Computed values

Formula  Case  Method  Remark  Result
a free-standing (101) film of 7 cation layers cut from monoclinic (P21/c) HfO2  bare  r2SCAN on r2SCAN+rVV10 geometries  not checked against measurements  E_surf (mean of both faces) 1.87 J m-2; energy measured from that of the bulk P21/c monoclinic structure 679.4 meV per cation; absolute electrostatic potential energy difference between the vacuum regions on either side of the slab 0.00 eV
a free-standing (111) film of 3 cation layers cut from polar orthorhombic (Pca21) Hf0.5Zr0.5O2  polar axis c, Hf and Zr in alternate planes, with 1 × (F⁻ added on the positive face and O replaced by F on the negative face) per 45 Å² cell  r2SCAN+rVV10  not checked against measurements  E_surf (mean of both faces, relative to the crystal and free HF and H2O at 0 K) 1.06 J m-2; energy measured from bulk monoclinic (P21/c) and reservoirs of free HF and H2O at 0 K 537.6 meV per cation; energy of the parent bulk crystal relative to the bulk monoclinic (P21/c) phase 38.7 meV per cation; formation energy per surface charge pair from the bare film and HF, with H2O as byproduct (negative values are favorable) -3.039 eV; vacuum-level shift on going from the negatively to the positively polarised face 0.38 eV; ionization potential change ΔI compared with the bare slab (bulk valence band top to vacuum level, both faces averaged) 0.12 eV
m-ZrO2 (011) slab in vacuum (P21/c, 8 cation layers)  with 3 × (O added as a peroxide) on each face per 38 Å² cell  PBEsol on r2SCAN+rVV10 geometries  not checked against measurements  E_surf (mean of both faces, relative to the crystal and free O2 at 0 K) 1.89 J m-2; formation energy relative to monoclinic P21/c bulk and gas-phase O2 at 0 K 558.9 meV per cation; energy change on O2 uptake by the bare film to form peroxide, per oxygen atom added (negative if favored) 0.314 eV; absolute electrostatic potential energy difference between the vacuum regions on either side of the slab 0.01 eV